Relaxed structures from a DFT study of interstitial O near the interface of amorphous SiO2 on amorphous InGaZnO4 (model 2)

They can include metastable forms and reference structures, such as a clean host or a free molecule. Learned potentials proposed many of the starting structures, and made any amorphous part.

A periodic cell (Ga40In40O301Si70Zn40, charge -2), relaxed in HSE06:
491
Lattice="11 11 0 -11 11 0 0 0 26.7144" pbc="T T T"
In -2.605 5.63 0.031
O 3.557 9.023 0.14
In -0.012 9.136 0.073
O -7.442 9.178 0.061
Zn -1.661 12.259 0.055
In 0.057 20.063 0.066
O -3.772 12.119 0.182
Zn 9.04 12.154 0.22
O 6.984 12.287 0.208
O -6.891 14.618 0.259
O -3.536 3.757 0.483
Zn -0.114 3.495 0.571
Zn -0.243 14.615 0.59
O -4.321 17.457 0.627
O -4.227 6.787 0.7
O -4.198 14.684 0.756
Zn 5.981 10.837 0.933
Zn -5.052 11.063 0.946
O 6.836 9.136 0.96
O -4.197 9.33 1.007
O -1.142 10.646 0.997
O 9.788 10.567 0.996
Ga -8.405 10.674 1.031
Ga 2.639 10.548 1.126
Zn 2.593 7.587 1.188
Zn 2.773 18.678 1.198
O -1.231 7.95 1.363
O -1.024 18.886 1.393
In -5.699 15.971 1.534
Zn 2.77 2.785 1.634
O 3.771 6.237 1.708
Zn 2.356 13.659 1.735
O 4.052 17.342 1.685
O -1.336 2.45 1.795
O 1.493 9.245 1.81
O -6.695 11.042 1.784
O 4.334 10.96 1.813
O -1.33 13.447 1.798
O 1.545 20.331 1.782
O -1.933 16.195 1.883
O 1.161 4.074 2.02
O -9.159 12.108 2.043
O 1.045 15.224 2.036
O -1.904 5.359 2.069
O 1.745 11.915 2.163
Zn -0.143 17.404 2.161
In 8.606 9.156 2.289
In -2.461 9.322 2.284
Zn -0.423 0.746 2.424
Zn -0.339 6.645 2.385
Zn -0.322 11.836 2.418
In -3.007 3.422 2.608
In -5.198 6.695 2.586
In -3.041 14.253 2.634
O 1.61 17.929 2.845
O 3.607 14.417 2.924
O -7.021 14.664 2.911
O 1.42 6.933 2.976
In 2.908 16.324 3.163
In 2.791 5.393 3.339
O -4.381 12.908 3.413
O 6.679 13.047 3.4
O -4.315 16.02 3.448
O -3.508 7.648 3.464
Ga 4.607 10.23 3.516
Ga -6.399 10.3 3.466
O 8.98 10.834 3.514
O -4.201 5.073 3.638
Ga 1.623 8.681 3.64
O -2.03 10.858 3.567
Ga -2.526 16.938 3.556
O -3.045 18.689 3.638
Ga 1.681 19.641 3.568
In 0.118 3.569 3.712
O -7.434 8.808 3.737
Ga -2.498 5.999 3.817
O 3.483 8.819 3.822
O -4.621 10.159 3.806
O 6.414 10.183 3.758
In 0.023 14.816 3.821
Zn 4.856 13.419 3.978
Zn -9.041 11.795 4.08
Zn -6.116 13.419 4.095
O 0.23 1.609 4.195
O 0.246 12.801 4.227
O -0.676 17.108 4.187
Zn 1.975 11.913 4.26
O -1.973 14.91 4.348
O -1.769 4.058 4.37
Ga 7.418 11.651 4.383
O 4.482 17.295 4.417
O -0.971 6.758 4.47
Ga -3.61 11.607 4.482
O -7.139 11.671 4.473
O 3.92 11.662 4.493
O 4.235 6.199 4.641
O 0.934 10.107 4.626
O 0.953 21.024 4.575
Zn 6.952 8.623 5.048
O 1.561 4.592 5.057
Zn -4.142 8.658 5.133
Zn 10.114 11.124 5.135
Zn -0.813 11.272 5.108
O 1.649 15.681 5.085
Ga -5.249 16.214 5.135
Ga 5.767 16.158 5.311
Ga -7.278 7.743 5.448
Ga 3.699 7.771 5.502
O 1.783 18.802 5.519
O 1.723 7.841 5.58
O 8.645 12.36 5.627
O 4.624 14.667 5.586
O -2.372 12.311 5.706
O -6.372 14.635 5.662
O -5.996 9.04 6.004
O 5.059 9.077 5.955
In 0.319 17.298 6.035
In 0.227 6.408 6.13
O 6.602 6.767 6.09
O 8.314 9.618 6.118
Ga 2.833 14.653 6.129
Ga 2.82 3.663 6.156
O -4.369 6.729 6.157
O -2.795 9.583 6.161
O -4.866 11.995 6.261
O 6.179 11.994 6.283
O 2.398 12.849 6.31
O -3.955 15.286 6.328
In -1.947 3.252 6.374
O -3.907 4.242 6.394
O -8.537 12.843 6.389
In -2.029 14.253 6.371
Ga 1.11 20.494 6.431
Ga 1.089 9.538 6.471
In -6.743 11.137 6.522
In 4.325 11.092 6.517
O -10.964 11.001 6.895
O 0.007 11.037 6.924
O -1.456 16.359 7.044
O 3.933 17.715 7.037
O -1.436 5.321 7.109
O 3.879 6.953 7.199
Zn -4.935 13.8 7.178
Ga -3.288 16.828 7.25
Ga -3.255 5.803 7.327
O -8.315 9.91 7.277
O 2.691 9.938 7.283
Zn -3.203 11.416 7.317
Zn 7.854 11.392 7.256
Zn 6.177 13.719 7.259
Ga 0.927 1.508 7.407
O -0.107 3.023 7.384
Ga 0.894 12.556 7.399
O -0.166 14.052 7.369
O -0.125 19.351 7.421
Zn -5.467 7.765 7.499
Zn 5.598 7.831 7.466
O -0.156 8.395 7.484
Ga -1.979 8.873 7.59
Ga -1.94 19.861 7.565
O 2.811 4.206 7.901
O 2.851 15.137 7.895
O -3.005 13.324 8.129
O 8.079 13.291 8.126
O 1.048 17.107 8.146
O 1.026 6.149 8.199
O -2.803 18.42 8.308
Ga 2.934 6.028 8.405
O -2.777 7.402 8.353
Ga 2.951 16.967 8.364
Zn -0.142 15.585 8.549
Zn -0.067 4.55 8.582
O -6.585 11.614 8.617
O 4.399 11.635 8.615
O -2.66 10.141 8.821
O 8.385 10.133 8.795
Zn 3.327 13.512 8.869
Zn -7.689 13.569 8.876
O -5.626 14.119 8.975
O 5.43 14.083 9.008
O -3.851 16.303 9.022
O -3.822 5.271 9.073
O -5.601 8.713 9.097
O 5.443 8.777 9.076
O -9.35 12.493 9.108
O 1.618 12.514 9.095
Ga 0.616 7.859 9.248
In -7.456 9.713 9.171
In 3.556 9.698 9.166
Ga 0.633 18.825 9.195
O 2.515 7.785 9.639
O 2.538 18.745 9.555
Ga -2.389 2.718 9.804
Ga -2.313 6.207 9.826
Ga -2.424 13.731 9.792
O 4.148 16.771 9.822
Ga -2.343 17.223 9.785
O 4.111 5.772 9.869
Ga -5.373 15.701 9.893
Ga 5.638 15.67 9.915
Zn -1.204 10.609 10.047
Zn 9.834 10.599 10.018
O 0.477 20.574 10.04
O -1.506 4.411 10.134
O 0.444 9.597 10.089
O -1.543 15.422 10.12
O -1.044 1.529 10.212
O -1.08 12.542 10.209
O -0.716 18.096 10.209
O -0.706 7.099 10.27
In -3.978 8.999 10.294
In 7.058 9.023 10.275
In -5.693 12.396 10.365
In 5.299 12.371 10.391
Ga 0.657 13.009 10.544
Ga 0.689 2.004 10.553
O 1.054 3.792 10.938
O -7.283 13.657 10.863
O 3.718 13.659 10.851
O 1.026 14.788 10.952
O -7.562 10.541 11.064
O 3.465 10.543 11.065
O -3.666 13.182 11.096
O 7.371 13.174 11.108
Ga 3.656 18.081 11.14
Ga 3.642 7.094 11.187
O -3.161 7.164 11.177
O -3.158 18.172 11.169
O -4.93 10.671 11.289
O 6.094 10.668 11.307
O 8.721 9.765 11.532
O -2.311 9.761 11.552
Ga 2.762 3.907 11.703
In -9.469 10.088 11.743
Ga 2.739 14.887 11.693
O -5.058 15.78 11.724
O 5.923 15.762 11.747
In 1.554 10.109 11.754
Zn -0.418 4.699 11.909
O -5.756 7.866 11.907
O 5.244 7.869 11.922
Zn -0.458 15.68 11.912
O 0.903 1.084 12.123
O 0.902 12.099 12.117
In -1.372 7.969 12.244
In -1.374 18.959 12.23
O 2.964 5.678 12.294
O 2.979 16.664 12.258
O 2.656 19.244 12.294
O 2.67 8.268 12.353
In -3.398 11.428 12.43
In 7.634 11.427 12.432
In -6.645 9.649 12.741
Zn -4.097 14.413 12.673
Zn 6.923 14.406 12.672
In -4.349 6.441 12.758
In 4.375 9.657 12.761
O -0.269 17.318 12.831
In -4.349 17.451 12.765
O -0.268 6.322 12.862
Zn 1.414 7.057 13.22
Zn 1.432 18.016 13.174
O 0.274 9.069 13.32
O 0.263 20.065 13.299
O 2.636 3.402 13.476
O -4.808 12.846 13.504
O 6.21 12.842 13.504
O 2.636 14.397 13.469
O -0.652 3.45 13.616
O -2.927 4.716 13.582
O -0.668 14.45 13.649
O -2.935 15.716 13.59
O -2.877 7.583 13.822
O -8.595 10.475 13.81
O 2.412 10.507 13.817
O -2.867 18.582 13.844
In 0.969 2.108 13.885
O 8.901 11.603 13.937
O -2.067 11.7 13.872
In 0.966 13.113 13.895
O -5.443 10.482 14.166
O 5.575 10.485 14.19
In 3.437 5.091 14.304
In 3.475 16.075 14.271
O -5.721 6.205 14.427
O 5.261 6.206 14.438
Si 1.114 9.862 14.492
Si 1.103 20.838 14.485
Si -1.81 4.078 14.589
Si -1.839 15.064 14.616
Si -5.398 11.985 14.748
Si 5.624 11.993 14.759
O -10.865 11.031 15.039
O 0.139 11.068 15.009
O 2.14 6.499 15.123
Si -1.497 10.963 15.15
O 2.163 17.474 15.077
Si 9.502 10.9 15.217
O -6.841 12.55 15.233
O 4.174 12.545 15.235
Si -2.86 8.098 15.348
O -2.036 9.468 15.339
Si -2.867 19.052 15.39
O -2.63 2.985 15.466
O 9.013 9.39 15.455
O -2.703 13.997 15.486
O -6.99 8.214 15.618
O 4.001 8.23 15.633
O 1.631 2.444 15.74
Si -5.711 7.228 15.715
Si 5.271 7.232 15.723
O 1.656 13.443 15.748
O 1.415 19.877 15.74
O -1.118 5.009 15.75
O -4.419 8.153 15.807
O 6.561 8.159 15.803
O 1.421 8.921 15.766
O -1.148 15.962 15.804
O -4.418 12.103 16.047
Si 2.505 18.741 16.041
Si 2.498 7.772 16.075
O 6.596 12.153 16.06
Si -7.844 13.399 16.143
Si 3.181 13.404 16.146
O 3.842 3.982 16.192
O 3.887 14.979 16.171
O -2.169 7.208 16.482
O -1.834 11.74 16.515
Si -3.038 12.805 16.513
Si 7.993 12.828 16.516
O -2.29 18.094 16.537
O 9.154 11.714 16.561
O -5.906 6.219 16.965
O 5.051 6.226 16.977
Si -1.588 5.835 17.061
Si -1.618 16.766 17.131
Si 4.674 4.726 17.43
Si 4.662 15.74 17.434
O 2.533 18.479 17.618
O 2.534 7.519 17.655
O -7.836 12.892 17.663
O 3.212 12.929 17.679
O -5.011 14.896 17.731
O -2.724 5.049 17.894
O 5.94 14.908 17.866
O -3.071 13.321 18.042
O 7.967 13.413 18.022
O -0.441 6.225 18.133
O -2.662 15.943 18.056
O -0.444 17.215 18.149
O 0.724 0.764 18.404
O 0.811 11.761 18.43
Si -3.578 3.839 18.517
Si -3.617 14.743 18.546
O 3.752 4.742 18.725
O 3.648 15.821 18.657
Si -8.997 12.742 18.77
Si 2.085 12.737 18.811
O 1.405 3.186 19.186
Si 2.594 7.884 19.227
Si 2.594 18.89 19.178
O -1.101 9.803 19.272
O 1.47 14.15 19.285
O -1.147 20.735 19.254
O -8.038 9.44 19.407
O 3.048 9.403 19.514
Si 10.824 11.025 19.547
Si -0.083 11.047 19.589
Si -0.155 6.564 19.699
Si -0.127 17.526 19.715
O 1.145 7.507 19.808
O 1.178 18.463 19.797
O 3.665 6.983 20.008
O 2.957 12.027 19.982
O -8.145 12.053 19.968
O 3.711 18.049 19.971
O -3.591 3.927 20.121
O -3.829 14.714 20.135
Si 3.806 16.455 20.147
Si 3.804 5.4 20.209
O 9.87 12.101 20.308
O 0.082 5.132 20.439
O -1.314 7.454 20.419
O -0.965 12.145 20.403
Si -8.474 10.565 20.5
O 0.112 16.097 20.455
O -1.259 18.415 20.466
Si 1.214 3.975 20.588
Si -1.689 9.021 20.612
O -10.068 10.474 20.603
O 1.015 10.466 20.637
Si 2.611 10.562 20.568
Si -1.694 19.967 20.621
Si 1.278 14.986 20.657
O 5.234 16.17 20.754
O -5.803 16.194 20.93
O 2.59 4.721 21.013
O 7.719 8.985 20.978
O -3.278 9.14 20.956
O 2.634 15.799 21.022
Si -4.464 4.479 21.372
Si -4.507 15.398 21.443
O 0.906 2.818 21.662
O 9.807 9.994 21.833
Si -1.479 11.596 21.85
Si 9.338 11.592 21.763
O 1.044 13.884 21.803
O -1.123 9.968 21.853
O -7.831 10.361 21.936
O 7.729 11.476 21.89
O -3.095 11.611 21.948
O 3.205 10.442 22.037
O -3.469 16.437 22.064
O -3.695 5.603 22.203
Si 7.25 9.939 22.236
O -5.309 10.143 22.222
Si -3.716 10.115 22.214
O 5.656 9.827 22.261
O 6.064 14.242 22.281
O -5.014 14.317 22.518
O -1.084 1.611 22.863
Si -6.63 10.712 22.939
Si 4.465 10.594 23.02
O -0.794 12.47 23.007
Si 0.368 2.306 23.089
O -6.459 12.282 23.212
Si 0.585 13.3 23.23
O 4.926 12.112 23.287
O -1.494 4.954 23.375
O -2.156 7.427 23.393
O -1.239 16.051 23.366
Si -2.667 16.824 23.415
O -2.205 18.379 23.351
Si -2.785 5.93 23.501
Si 5.452 13.592 23.607
O -3.194 9.725 23.696
O 7.798 9.655 23.741
Si -5.858 13.682 23.729
O -9.78 12.197 23.909
O 1.593 12.316 24.039
O 0.485 3.585 24.053
O 0.691 6.224 24.155
O 4.16 14.414 24.176
O 0.557 14.532 24.243
O -7.109 14.583 24.234
O 1.108 17.038 24.216
O -6.952 9.993 24.329
Si -0.28 4.944 24.418
Si -2.127 8.707 24.393
O 4.109 9.936 24.433
Si -2.193 19.574 24.446
Si -0.093 15.975 24.478
O 3.067 7.502 24.677
O -3.494 16.443 24.715
O 3.316 18.448 24.718
O -0.725 9.297 24.841
O 6.594 13.631 24.764
O -3.508 5.661 24.887
O -0.78 20.134 24.902
O -4.933 13.486 25.023
Si 1.842 6.592 25.238
Si -6.908 8.738 25.33
Si 2.198 17.446 25.337
Si 4.023 8.629 25.378
Si 1.092 1.299 25.54
O 5.527 8.053 25.529
O -5.355 8.331 25.492
Si 3.176 3.735 25.683
O 2.394 5.139 25.708
Si 1.497 12.359 25.674
Si 3.679 14.626 25.704
O -2.793 8.19 25.801
O -2.886 18.952 25.791
O -2.401 14.004 25.863
O 2.956 16.057 25.853
O -0.34 1.861 26.05
O 2.156 2.473 26.011
O -0.746 4.887 25.992
O -0.599 16.101 26.021
O -9.499 10.887 26.21
O 1.775 10.882 26.229
Si -3.895 13.591 26.24
O 0.152 12.938 26.301
O 2.649 13.45 26.251
Si 6.486 13.765 26.382
O 1.19 7.352 26.498
O 1.45 18.215 26.538
Si 6.715 7.897 26.607
Si -4.199 8.174 26.578
In -2.673 16.279 26.582
O 4.963 14.295 26.662
